DFT results

transition-state theory on optB88-vdW//r2SCAN+rVV10 predicts that the reaction O-H* + MoOF4 → O-MoOF3* + HF at a full inhibitor layer of acetic acid (bound by AcOH + OH* → C2H3O2* + H2O; 3.4 per nm²) on a-SiO2 with an OH site density of 4.1 sites/nm² (cell footprint 1.45 nm², gas pressure set to 10 Pa) (remark: not checked against measurements; one patch of a glass that a learned potential made; the slab has a lower form; with estimated vibrations) has a base-10 logarithm of the unimolecular rate constant from the adsorbed state in s⁻¹ at 400 °C of -0.7. transition-state theory on optB88-vdW//r2SCAN+rVV10 gives the reaction Hf(NEtMe)4 → Hf(NEtMe)3* + NEtMe* (Hf(NEtMe)4 = tetrakis(ethylmethylamido)hafnium) at a full inhibitor layer of 3-hexyne (bound by hexyne → C6H9* + ½ H2; 3.4 per nm²), less one molecule per cell, on W(110) (clean surface) (cell footprint 1.48 nm², gas pressure set to 10 Pa) (remark: not checked against measurements; from a constrained structure, not a true saddle; with estimated vibrations) a base-10 logarithm of the unimolecular rate constant from the adsorbed state in s⁻¹ at 250 °C of -40.6. transition-state theory on HSE06-D3(BJ)//r2SCAN+rVV10 gives the reaction O-H* + HfCp(OMe)3 → O-Hf(C5H5)(OMe)2* + MeOH (HfCp(OMe)3 = (cyclopentadienyl)trimethoxohafnium) at a full inhibitor layer of bis(dimethylamino)dimethylsilane (bound by SiMe2(NMe2)2 + H* → SiC4H12N* + C2H7N; 1.7 per nm²) on a-HfO2 with an OH site density of 6.7 sites/nm² (cell footprint 1.19 nm², gas pressure set to 10 Pa) (remark: not checked against measurements; from a constrained structure, not a true saddle; includes a rearrangement of the surface; one patch of a glass that a learned potential made; the top may be a constrained point on the way into the layer; with estimated vibrations) a base-10 logarithm of the unimolecular rate constant from the adsorbed state in s⁻¹ at 250 °C of -0.6. transition-state theory on rev-vdW-DF2//r2SCAN+rVV10 predicts that the reaction [C11H19O2]* + HfCl4 → Cl* + [C11H19O2]HfCl3 at a full inhibitor layer of 2,2,6,6-tetramethyl-3,5-heptanedione (enol) (bound by Hthd + NH2* → C11H19O2* + NH3; 1.7 per nm²) on a-Si3N4 with an areal density of 4.3 per nm² for NH2 and 4.3 per nm² for NH (cell footprint 1.16 nm², gas pressure set to 10 Pa) (remark: not checked against measurements; from a constrained structure, not a true saddle; its edge-sharing tetrahedra may be unusually reactive; one patch of a glass that a learned potential made; the slab has a lower form; with estimated vibrations) has a base-10 logarithm of the unimolecular rate constant from the adsorbed state in s⁻¹ at 250 °C of -19.6. transition-state theory on optB88-vdW//r2SCAN+rVV10 gives the reaction [C4H9S]* + Ru(tmm)(CO)3 → [C4H9S]Ru(tmm)(CO)2* + CO (Ru(tmm)(CO)3 = tricarbonyl(trimethylenemethane)ruthenium) at a full inhibitor layer of butanethiol (bound by BuSH → C4H9S* + ½ H2; 5.9 per nm²), less one molecule per cell, on bare Mo(110) (1.54 nm² cell, gas at 10 Pa) (remark: not checked against measurements; from a constrained structure, not a true saddle; the top may be a constrained point on the way into the layer; with estimated vibrations) a base-10 logarithm of the unimolecular rate constant from the adsorbed state in s⁻¹ at 250 °C of -3.9. transition-state theory on rev-vdW-DF2//r2SCAN+rVV10 predicts that the reaction HfCp(NMe2)3 → Hf(C5H5)(NMe2)2* + NMe2* (HfCp(NMe2)3 = (cyclopentadienyl)tris(dimethylamido)hafnium) at a full inhibitor layer of trimethoxy(propyl)silane (bound by Si(nPr)(OMe)3 → SiC6H15O3* + ½ H2; 1.9 per nm²) on bare Ru(0001) (1.57 nm² cell, gas at 10 Pa) (remark: not checked against measurements; the inhibitors move aside, over an unknown barrier; with estimated vibrations) has a base-10 logarithm of the unimolecular rate constant from the adsorbed state in s⁻¹ at 250 °C of -18.2. transition-state theory on rev-vdW-DF2//r2SCAN+rVV10 predicts that the reaction Ru(tmm)(CO)3 → Ru(tmm)(CO)2* + CO (Ru(tmm)(CO)3 = tricarbonyl(trimethylenemethane)ruthenium) on amorphous WO3 with 4.1 OH per nm² (a model of tungsten's native oxide) (1.46 nm² cell, gas at 10 Pa) (remark: this method missed its lab check on sticking probabilities; one patch of a glass that a learned potential made; with estimated vibrations) has a base-10 logarithm of the unimolecular rate constant from the adsorbed state in s⁻¹ at 250 °C of -2.8. transition-state theory on HSE06-D3(BJ)//r2SCAN+rVV10 predicts that the reaction BCl3 → BCl2* + Cl* on a-Al2O3 with an OH site density of 7.2 sites/nm² (cell footprint 1.11 nm², gas pressure set to 10 Pa) (remark: r2SCAN+rVV10 missed its lab check on sticking probabilities; includes a surface proton's move; one patch of a glass that a learned potential made; other bonds change too; the slab has a lower form) has a base-10 logarithm of the unimolecular rate constant from the adsorbed state in s⁻¹ at 250 °C of 8.3. transition-state theory on rev-vdW-DF2//r2SCAN+rVV10 predicts that the reaction [C5H4N]* + MoO2Cl2 → Cl* + [C5H4N]MoO2Cl* at a full inhibitor layer of pyridine (bound by pyridine → C5H4N* + ½ H2; 4.7 per nm²) on bare Cu(111) (1.48 nm² cell, gas at 10 Pa) (remark: not checked against measurements; from a constrained structure, not a true saddle; the adsorbed precursor is ionized, so this holds only at about one per cell; with estimated vibrations) has a base-10 logarithm of the unimolecular rate constant from the adsorbed state in s⁻¹ at 400 °C of -1.1. transition-state theory on HSE06-D3(BJ)//r2SCAN+rVV10 predicts that the reaction Si-H* + MoO2Br2 → Si-(MoO2Br2·H)* on Si(100)-(2×1), with one H on each dimer atom (1.18 nm² cell, gas at 10 Pa) (remark: r2SCAN+rVV10 missed its lab check on sticking probabilities; with estimated vibrations) has a base-10 logarithm of the unimolecular rate constant from the adsorbed state in s⁻¹ at 250 °C of 4.2. transition-state theory on HSE06-D3(BJ)//r2SCAN+rVV10 gives the reaction O-H* + Ru(tmm)(CO)3 → O-Ru(CO)3(tmm·H)* (Ru(tmm)(CO)3 = tricarbonyl(trimethylenemethane)ruthenium) at a full inhibitor layer of butanethiol (bound by BuSH + OH* → C4H9S* + H2O; 3.0 per nm²), less one molecule per cell, on hydroxylated monoclinic ZrO2(-111), with 4.5 bridging OH per nm² (1.33 nm² cell, gas at 10 Pa) (remark: not checked against measurements; an unconfirmed saddle; with estimated vibrations) a base-10 logarithm of the unimolecular rate constant from the adsorbed state in s⁻¹ at 250 °C of -2.4. transition-state theory on ωB97M-V//r2SCAN+rVV10 predicts that the reaction Ge-H* + SiH3Cl → Ge-SiH2Cl* + H2 on Ge(100)-(2×1) with two H per dimer, one on each dimer atom (cell footprint 1.28 nm², gas pressure set to 10 Pa) (remark: r2SCAN+rVV10 missed its lab check on sticking probabilities; with estimated vibrations) has a base-10 logarithm of the unimolecular rate constant from the adsorbed state in s⁻¹ at 250 °C of -9.5. transition-state theory on rev-vdW-DF2//r2SCAN+rVV10 predicts that the reaction Ru(dmbd)(CO)3 → C9H9O3Ru* + H* (by C-H scission; Ru(dmbd)(CO)3 = tricarbonyl(2,3-dimethylbutadiene)ruthenium) on w-CoO(0001) with a bridging OH density of 5.7 × 10¹⁴ cm⁻² (Co native oxide model) (cell footprint 1.40 nm², gas pressure set to 10 Pa) (remark: this method missed its lab check on sticking probabilities; a lower path may exist; this method nearly closes the oxide's gap; with estimated vibrations) has a base-10 logarithm of the unimolecular rate constant from the adsorbed state in s⁻¹ at 250 °C of 3.2. transition-state theory on optB88-vdW//r2SCAN+rVV10 predicts that the reaction HfCl4 → HfCl3* + Cl* at a full inhibitor layer of acetylacetone (enol) (bound by Hacac → C5H7O2* + ½ H2; 2.4 per nm²) on Pt(111) (clean surface) (cell footprint 1.67 nm², gas pressure set to 10 Pa) (remark: not checked against measurements; with estimated vibrations) has a base-10 logarithm of the unimolecular rate constant from the adsorbed state in s⁻¹ at 250 °C of 5.7. transition-state theory on optB88-vdW//r2SCAN+rVV10 gives the reaction HfCl4 → HfCl3* + Cl* at a full inhibitor layer of acetic acid (bound by AcOH + OH* → C2H3O2* + H2O; 3.8 per nm²), less one molecule per cell, on model ruthenium native oxide, disordered RuO2 on Ru(0001), OH density 3.8 per nm² (cell footprint 1.57 nm², gas pressure set to 10 Pa) (remark: not checked against measurements; its electronic state is in doubt; one patch of a glass that a learned potential made; the reference layer relaxed to a lower form; with estimated vibrations) a base-10 logarithm of the unimolecular rate constant from the adsorbed state in s⁻¹ at 250 °C of 8.9. transition-state theory on rev-vdW-DF2//r2SCAN+rVV10 gives the reaction [C5H4N]* + Ru(chd)(CO)3 → [C5H4N]Ru(chd)(CO)2* + CO (Ru(chd)(CO)3 = tricarbonyl(1,3-cyclohexadiene)ruthenium) at a full inhibitor layer of pyridine (bound by pyridine → C5H4N* + ½ H2; 4.5 per nm²), less one molecule per cell, on pristine TiN(100) (cell footprint 1.78 nm², gas pressure set to 10 Pa) (remark: not checked against measurements; a spectator ligand has slipped on or left its metal; from a constrained structure, not a true saddle; other bonds change too; with estimated vibrations) a base-10 logarithm of the unimolecular rate constant from the adsorbed state in s⁻¹ at 250 °C of -14.6.